Simulation summary

* low-density a-InGaZnO4 (5.24 g/cm³) with interstitial F, charge: -1, species: fluoride, F neighbors: Zn 1.96 Å, In 2.17 Å: DFT-r2SCAN (remark: a learned potential made the glass) highest harmonic wavenumber of the defect with the host atoms frozen 376 cm-1, q_Bader of that F -0.79 e